With HSE, we obtain for (V_O + H) near the interface of GaN(0001) with overlying Al2SiO5 (1.1 Å into amorphous Al2SiO5 from interface 2 (N face, (000-1), of GaN)) (remark: one site in one model; not checked against measurements) a binding energy of H relative to an interstitial H 2.8 Å into the amorphous Al2SiO5, E_F at the conduction-band minimum of GaN (positive = bound) of -0.04 eV.